Computed values

1. InGaZnO<sub>4</sub> (R3m) containing 1.4×10²¹ cm⁻³ of Re_Ga defects (11.1% of Ga sites), crystal with Ga and Zn in separate layers, periodic array of neutral dopants, at the undoped r2SCAN lattice, site symmetry m, no spin-orbit coupling: TASK on r2SCAN geometries (remark: not checked against measurements; another form is close in energy, and other methods may prefer it) energy shift of the top of the valence band on doping, with the cores of the host atoms lined up -0.031 eV, spectral weight retained by the valence band edge 90 %, fraction of the valence band edge state on rhenium 1.1 %, VBM spin splitting (minority − majority) 0.041 eV, conduction-band shift ΔE<sub>c</sub> relative to the undoped crystal, aligned at the host cores 0.130 eV, unfolded spectral weight of the conduction band minimum 87 %
2. amorphous In2O3, In atom (neighbours O at 2.01, 2.10, 2.15, 2.22 and 2.51 Å; nearest metal In at 3.15 Å; 2.44 Å from the defect) at an O vacancy (charge +2; the missing O was bonded to 3 In; nearest metals In at 2.1 Å, In at 2.2 Å, In at 2.4 Å, In at 2.8 Å and In at 3.3 Å): HSE06 ΔSCF on r2SCAN geometries (remark: not checked against measurements; a learned potential made the glass; without the cell's charged background, about 0.2 eV higher per unit of positive charge) In 3d binding energy relative to the average for indium in the defect-free film 0.65 eV
3. Zn diffusion along the coincidence interface of Ru(0001) with O-terminated α-quartz SiO2(0001), matched at 13:4 surface cells, rotated by 13.9°, SiO2 strained by -0.9% and -0.9%: PBEsol (remark: the same calculation in r2SCAN missed its lab check; an idealized interface; metastable, as the host can rebuild around the defect) segregation energy relative to the most stable site in bulk Ru (negative = favourable) -1.23 eV
4. t-phase HfO<sub>2</sub> (space group P42/nmc) with 3.12 cation% Si and 3.12 cation% Ce, stress-free, one quasi-random Hf30SiCeO64 cell: r2SCAN (remark: not checked against measurements; the tetragonal cell is distorted, and is tetragonal only on average) average high-frequency dielectric constant ε<sub>∞</sub> 4.72
5. Ge-Ge bond oxidation by aqueous H<sub>2</sub>O<sub>2</sub> in wet etching of germanium (modeled as a GeH<sub>2</sub>(GeH<sub>3</sub>)-GeH<sub>3</sub> cluster), no further explicit waters, etchant at 1 mol/L, one-step oxidation: ωB97M-V/C-PCM//B3LYP-D4 (remark: this method missed its lab check) complexation free energy at 25 °C (reactant complex minus separated reactants) 33.2 kJ mol⁻¹, ΔG of the product complex vs. separated reactants (25 °C) -326.6 kJ mol⁻¹
6. the reaction CH3O* → HCHO* + H* on Si-terminated Mo5Si3(110): RPBE//rev-vdW-DF2 E<sub>TS</sub> − E<sub>IS</sub>, with the adsorbed reactant as initial state 1.48 eV
7. gas-phase reaction YCl3(py) → YCl3 + pyridine, py: pyridine: a collision-limit estimate on r2SCAN-D4//PBE0-D3(BJ) (remark: not checked against measurements) log10 of the upper limit to the high-pressure-limit rate constant (s⁻¹) at 200 °C 0.9
8. amorphous indium zinc oxide (1:5 In:Zn) with one O replaced by F: HISS (remark: a learned potential made the glass; not checked against measurements; the sites that gave a value needn't be typical) site-to-site standard deviation of the oxygen vacancy filling energy (from ½F<sub>2</sub>, charge 0 → +1, E<sub>F</sub> at the conduction band minimum) 0.41 eV